The (Mn_Ga–V_Ga) defect complex in wurtzite GaN (charge -3, spin 2, about Cs symmetry, nucleus: Ga with 4 N at 1.93 to 1.96 Å, 3.27 Å from the atom with the most spin, mean of 2 alike) was studied in HSE06 (remark: may be spin-contaminated; the isotropic part lacks core polarization), where its gallium-69 hyperfine parameter along the principal axis of weakest coupling equals 8.77 MHz, its ⁶⁹Ga principal hyperfine coupling constant (second largest in magnitude) equals 9.39 MHz and its principal value of A(⁶⁹Ga) with the greatest magnitude equals 11.1 MHz.

The (Si_As–V_As) defect complex in zinc-blende GaAs [F4̄3m] (charge +1, spin 1/2, about Cs symmetry, nucleus: Ga with 1 Si at 2.35 Å and 2 As at 2.42 Å, 4.32 Å from the atom with the most spin) was studied in HSE06 (remark: this charge is never the stable one; the isotropic part lacks core polarization), where its gallium-69 hyperfine parameter along the principal axis of weakest coupling equals 4.36 MHz, its ⁶⁹Ga principal hyperfine coupling constant (second largest in magnitude) equals 4.73 MHz and its principal value of A(⁶⁹Ga) with the greatest magnitude equals 35.9 MHz.